Simulation summary

At the ωB97M-V//ωB97X-D3(BJ) level, the reaction Fe(CO)3(N2)(g) + e⁻ → Fe(CO)2(N2)(g) + CO⁺(g) + 2e⁻ (remark: not checked against measurements; the double hybrid and the other functionals disagree; a ground state's spin is unsure) shows a reaction threshold energy from thermochemistry at 0 K of 15.49 eV.
At the CCSD(T)//ωB97X-D3(BJ) level, the gas-phase dissociation SnCl2Br2 → SnCl2Br + Br (remark: not checked against measurements) shows a bond cleavage energy at 0 K of 3.02 eV.
According to transition-state theory on ωB97M-V, the gas-phase reaction Li(OiPr) → LiH + Me2CO (remark: not checked against measurements; the saddle lies below the separated products) has a log10 k∞ (s⁻¹) at 200 °C of -2.9, a log10 k∞ (s⁻¹) at 300 °C of 0.6 and a log10 k∞ (s⁻¹) at 400 °C of 3.1.
According to ωB97M-V/SMD//B3LYP-D4, the intermediate in the aqueous cleavage of the Si-N bond of SiH2(NH2)-NHSiH3 (a cluster model of hydrogen-rich nitride or polysilazane) by OH⁻ (3 further explicit waters, etchant at 1 mol/L, associative path; at this point: adduct) has a Si(central)–N(leaving) Wiberg index of 0.74, a q_IAO(central Si) of 1.26 e, an intrinsic atomic orbital (IAO) charge of the departing nitrogen of -1.18 e and a Wiberg bond index (WBI) for the new Si-O bond of 0.43.
According to r²SCAN ΔSCF on r²SCAN+rVV10 geometries, a surface Ti atom (bonded to 5 O, and to O of the adsorbate; 0.7 Å below the adsorbate-free surface's top heavy atom) beside the adsorbed product of the step MoO2Cl2 → MoO2Cl* + Cl* on clean anatase TiO2(101) surface (adsorbed at a surface density of 0.86 × 10¹⁴ per cm²) (remark: its lab check passed, but had no case like this; its calibration, in a metal, may not carry over; the product may have lower forms; less sure for a transition metal in a compound) has a binding energy E_b of the titanium 2p3/2 level with respect to the vacuum level of the surface without adsorbates (calibrated to one measured line) of 463.37 eV.
According to rev-vdW-DF2, the band of the S-C stretch of CH2 bonded to C and S (mixed with the skeletal bend at Ru bonded to 9 Ru and S; one mode per cell) at the reacting site after the step EtSH → SEt* + H* (EtSH dissociates at a bond to H) on clean Ru(0001) (1.0 nm² supercell) (remark: not checked against measurements; the product may have lower forms) has an IR intensity per cell from the dynamic dipole normal to the surface of 0.5 km/mol.
At the PBEsol + Boltzmann transport with a constant mean free path level, Au5Sr (space group #191) (r2SCAN-relaxed structure) (remark: not checked against measurements) shows a transverse orbital magnetoresistance Δρ/ρ at Bλ = 100 T nm (averaged over three axes) of 3.1 %, a transverse orbital magnetoresistance Δρ/ρ at Bλ = 1000 T nm (averaged over three axes) of 62 %, a longitudinal orbital MR (three-axis average, field × mean free path = 100 T nm) of 1.6 % and a longitudinal orbital MR (three-axis average, field × mean free path = 1000 T nm) of 27 %.
According to ωB97M-V/C-PCM//B3LYP-D4, the aqueous oxidation of the Si-Si bond of SiF3-SiH3 (a cluster model of silicon) by H2O2 (3 further explicit waters, etchant at 1 mol/L, multistep oxidation) (remark: this method missed its lab check; the change with temperature is unreliable) has a log₁₀(k_TST/s⁻¹) per bond (80 °C, [etchant] = 1 M) of 0.5.
According to ωB97M-V/SMD//B3LYP-D4, the intermediate in the aqueous cleavage of the Si-Cl bond of SiCl2(OH)-Cl by OH⁻ (3 further explicit waters, etchant at 1 mol/L, associative path; at this point: adduct) has a Si(central)–Cl(leaving) Wiberg index of 0.74, a q_IAO(central Si) of 1.39 e and an intrinsic atomic orbital (IAO) charge of the departing chlorine of -0.42 e.
According to HSE06-D3(BJ)//r²SCAN+rVV10 with a CCSD(T) cluster correction, the etch step (*Si)SiI3 → *SiI + SiI2(g) (SiI2 leaving) on Si(111) with a single hydrogen atom chemisorbed on each first-layer silicon atom (1.15 nm² supercell) (remark: r2SCAN+rVV10 missed its lab check on desorption) has a reaction energy E_rxn with the separated products as the final state of 1.69 eV.
According to r²SCAN+rVV10, the ligand transfer F* + SiCl4 → Cl* + SiFCl3, which hands Cl to a top Hf atom (originally bonded to 6 F) on amorphous HfOF2 (1.39 nm² cell) (remark: one site of one small amorphous model) has a bond length of the newly formed Cl–Hf bond in the product state of 2.45 angstrom.
According to LC-ωPBE-D3(BJ)/SMD//B3LYP-D4 with no outer waters, the aqueous conversion of [Zn(C4H4O5)(H2O)5] (octahedral, singlet, ligand bound by 1 carboxyl O, protonated at alcohol O) to [Zn(C4H4O5)(H2O)4] (octahedral, singlet, ligand bound by 2 carboxyl O, protonated at alcohol O) (balanced by liquid water; ligand, in any protonation state: L-malate) (remark: not checked against measurements) has a standard Gibbs free energy change at 25 °C of 5.0 kJ mol⁻¹.
At the r²SCAN+rVV10 level, the reaction Al(CH3)3* → Al(CH3)3(g) at the added Al atom (originally bonded to 5 F) on α-AlF3(01-12) with a single AlF3 ad-unit (surface unit cell of 1.92 nm²) (remark: not checked against measurements; a state may be metastable) shows an E_des(etch product) of 2.05 eV.
At the r²SCAN+rVV10 level, antipolar o-ZrO2 (Pbca) with 6.25% B cation substitution compensated by 1.56% vacancies on the O sublattice (stress-free, Zr30B2O63 SQS supercell, one configuration) shows a mean atomic charge of B from Bader analysis of 2.42 e, a mean atomic charge of Zr from Bader analysis of 2.69 e and a mean atomic charge of O from Bader analysis of -1.36 e.
At the scalar-relativistic r²SCAN level, an isolated neutral B–Bi atom pair (lowest-energy state found, ratio of the interatomic potential to the unscreened nuclear repulsion) (remark: not checked against measurements) shows a Coulomb screening factor for atoms 0.2 Å apart of 0.221, a Coulomb screening factor for atoms 0.25 Å apart of 0.173, a Coulomb screening factor for atoms 0.3 Å apart of 0.137, a Coulomb screening factor for atoms 0.35 Å apart of 0.109, a Coulomb screening factor for atoms 0.4 Å apart of 0.0878 and a Coulomb screening factor for atoms 0.45 Å apart of 0.0718.
According to HSE06 (partly with r²SCAN force constants) + T-matrix and Boltzmann transport, an aluminum interstitial (Al(i)) in zinc-blende BP (net charge +3 per defect, number density 1 x 10^20/cm^3, scattering by free charge carriers excluded) (remark: the same calculation in r2SCAN missed its lab check on dopants that give free carriers; from a small supercell, whose images affect the defect strongly) has an average inverse relaxation time for phonon-defect scattering at 1.5 THz of 0.041 ns⁻¹, an average inverse relaxation time for phonon-defect scattering at 2 THz of 0.14 ns⁻¹, an average inverse relaxation time for phonon-defect scattering at 3 THz of 0.80 ns⁻¹, an average inverse relaxation time for phonon-defect scattering at 4 THz of 3.2 ns⁻¹, an average inverse relaxation time for phonon-defect scattering at 6 THz of 35 ns⁻¹ and an average inverse relaxation time for phonon-defect scattering at 8 THz of 100 ns⁻¹.